rhombohedral PtRu₆ (space group R3̄m, No. 166) was studied in r2SCAN meta-GGA, where its calculated band gap equals 0.00 eV.